First-principles data

Task: estimate the GGA-PBEsol result for the (100) surface of SrAuP [Cmc2<sub>1</sub>, #36] (12.0 Å slab).
Answer: electron affinity 3.8 eV

Q: What does LDA give for the (010) surface of BeHg<sub>5</sub>Te<sub>6</sub> [Cm, #8] (13.5 Å slab)?
A: The electron affinity is 4.6 eV.

Q: What does HLE17 give for the (100) surface of FrGaP [Immm, #71] (3.9 Å slab)?
A: The electron affinity is 2.5 eV.

Task: estimate the GGA-PBEsol result for the (100) surface of Cd<sub>2</sub>ZnTe<sub>3</sub> [C2, #5] (6.7 Å slab).
Answer: electron affinity 3.7 eV

Q: What does LDA give for the (010) surface of In<sub>2</sub>B<sub>2</sub>PAs<sub>3</sub> [Cm, #8] (7.5 Å slab)?
A: The electron affinity is 4.2 eV.

Q: What does r²SCAN give for the (010) surface of AuAgBiSe<sub>3</sub> [P2<sub>1</sub>/m, #11] (8.2 Å slab)?
A: The electron affinity is 4.2 eV.

Task: estimate the HISS result for a nanosheet of Pb<sub>2</sub>CdO<sub>2</sub>I<sub>2</sub> [C2/m, #12] (1 layer thick).
Answer: electron affinity 2.7 eV

Task: estimate the BLYP+D3(BJ) result for the (11-20) surface of InGa2AlP4 [P3m1] (5.9 Å film).
Answer: electron affinity 4.0 eV

Task: estimate the GGA-PBEsol result for the (11-20) surface of Sr<sub>2</sub>Zn<sub>2</sub>GeSn [P-6m2, #187] (4.5 Å slab).
Answer: electron affinity 3.0 eV

Q: What does GAM give for a nanosheet of Hf<sub>2</sub>S<sub>3</sub>Te (remark: doubtful)?
A: The electron affinity is 4.9 eV.

Q: What does HSE06 give for the (100) surface of KScRu<sub>2</sub>O<sub>6</sub> [Imm2, #44] (11.3 Å slab) (remark: doubtful)?
A: The electron affinity is 5.0 eV.

Q: What does rev-vdW-DF2 give for a nanosheet of ZrSe<sub>2</sub>Cl<sub>2</sub> [C2/m, #12] (1 layer thick)?
A: The electron affinity is 4.6 eV.